DFT results

Task: estimate the HSE06+D3(BJ) result for SnZrSe₂Te₂ [Cm] (biaxially strained by -1.2% in the (100) plane).
Answer: electronic DOS in a window of about ±0.2 eV centered on the Fermi energy 0.162 states/eV per atom